Simulation summary

Compound  Symmetry  System  Functional  Computed band gap [eV]
Cu2ZnSnS4  I-4  -1.6% biaxial strain in the (001) plane  r2SCAN meta-GGA  0.57
TaWMoAsP₂  Cm  -  GGA-PBE  0.00
Al2AsSb  R3m  -  GGA-PBE  0.39
AlBN₂  R3m  -  HSE06@PBE  4.43